Q: What does r²SCAN, with faces that a learned potential relaxed and DFT didn't give for Zr3InC2 MAX phase (face: (0 0 1))?
A: The E_f (5 nm NP, from slabs relaxed by MLIP, not DFT) is -0.613 eV atom⁻¹.

As measured, Sb2S3 (Pnma) has a density of 4.5 g/cm³ (stibnite, specific gravity) and a cohesive energy of 3.12 eV per atom (heats of formation).
Q: What does r²SCAN+rVV10 give for stibnite Sb2S3 (space group Pnma, No. 62)?
A: The theoretical density is 4.57 g/cc, the formation energy ΔEcp relative to the most competing phases is -68 meV/atom and the cohesive energy is 3.28 eV atom⁻¹.

Q: What does optB86b-vdW give for orthorhombic Y2SiP (space group Cmcm, No. 63)?
A: The magnetic moment is 0.00 Bohr magnetons per atom.

Q: What does r²SCAN give for monoclinic LiSrGaN2 (space group P21/c, No. 14)?
A: The rigidity modulus is 70 GPa and the elastic modulus (E) is 168 GPa.

Task: estimate the r²SCAN+rVV10 result for the tetragonal AgCu2AsTe4(001) surface (space group I-42m, No. 121).
Answer: E_surf 0.49 J m⁻²

Q: What does r²SCAN give for Ga7AlP8 (space group F-43m) (anion: P)?
A: The ΔE_hydrolysis (to PH3) is -1.93 eV per H₂O.

Task: estimate the r²SCAN result for the pyrochlore Ce2Nd2O7(211) surface (remark: may be polar).
Answer: E_surf 1.06 J m⁻²

Q: What does PBEsol give for the cubic Sc3SnB(110) surface (space group Pm-3m, No. 221)?
A: The E_surf is 1.70 J m⁻².

Q: What does HSE06+MBD-FI give for rhombohedral ScIn2Se4 (space group R-3m, No. 166) (scheme: MBD-FI, parts: layers)?
A: The interlayer binding energy (HSE06+MBD-FI) is 15.7 meV/Å^2.

Q: What does r²SCAN give for the cubic perovskite PbZrO3(211) surface (remark: perhaps lowered by a distortion)?
A: The E_surf is 0.91 J m⁻².

Task: estimate the r²SCAN+rVV10 result for orthorhombic Ag2CdSnTe2Se2 (space group Fmm2, No. 42).
Answer: rigidity modulus 12 GPa and elastic modulus (E) 33 GPa

Task: estimate the r²SCAN result for the (010) surface of La3InTe6 (space group Pnnm).
Answer: E_surf 0.50 J m⁻²

Q: What does r²SCAN+rVV10 give for tetragonal Hf2TcIn (space group P4/mmm, No. 123)?
A: The rigidity modulus is 75 GPa and the elastic modulus (E) is 192 GPa.

Q: What does r²SCAN give for orthorhombic GaSbO4 (space group Cmmm, No. 65)?
A: The E_f is -1.78 eV atom⁻¹.

Task: estimate the r²SCAN+rVV10 result for monoclinic CaMnI4 (space group C2/m, No. 12).
Answer: calculated band gap 2.75 eV

Task: estimate the r²SCAN+rVV10 result for orthorhombic Rb3I2Br (space group Immm, No. 71).
Answer: bulk modulus B 13 GPa

Task: estimate the r²SCAN result for the orthorhombic CaNi2Al(001) surface (space group Pmma, No. 51) (spin-unpolarized).
Answer: E_surf 0.68 J m⁻²

Q: What does r²SCAN give for Ba3Zn6Si4TeO20 (space group C2/m)?
A: The V/N is 13.2 A^3/atom.

Task: estimate the r²SCAN result for orthorhombic CsHgTe (space group Immm, No. 71).
Answer: magnetic moment 0.00 Bohr magnetons per atom

Task: estimate the r²SCAN result for cubic La12Ni6Ga (space group Im-3, No. 204).
Answer: magnetic moment 0.00 Bohr magnetons per atom

Q: What does r²SCAN give for the monoclinic KCu2S3(100) surface (space group P21/c, No. 14)?
A: The E_surf is 0.21 J m⁻².

Q: What does r²SCAN give for the (001) surface of Sc8Sb4S3 (space group C2/m)?
A: The E_surf is 0.48 J m⁻².

Q: What does PBEsol give for monoclinic Sr7Mg16PtP16 (space group Cm, No. 8)?
A: The V/N is 22.6 A^3/atom.

Task: estimate the r²SCAN+rVV10, with faces that a learned potential relaxed and DFT didn't result for ZrVW (space group Imma).
Answer: E_f (5 nm NP, from slabs relaxed by MLIP, not DFT) 0.327 eV atom⁻¹